compound; space group; system; theory; work function [eV]; observed
orthorhombic WP2; Cmc2_1; (010) facet, 16.6 Å film; DFT-LDA; 5.1; -
rhombohedral Si2CGe; R3m; (11-20) facet, 8.8 Å film; r²SCAN; 4.8; -
HfZrNbTe6; Cm; sheet, 1 layer; GGA-PBE; 4.6; -
bcc In; -; (111) facet, 20.4 Å film; GGA-PBE; 3.8; In (I4/mmm): work function 4.1 eV